Computed values

monoclinic ordered Mg0.5Zn0.5Se (#8), ε_[001] = -1.2%, uniaxial by PBEsol -> distance from Mg to its farthest first-shell neighbor 2.575 Å, average Poisson strain 0.410 %
forsterite (Mg2SiO4) (Pnma) by r2SCAN -> distance from Mg to its farthest first-shell neighbor 2.202 Å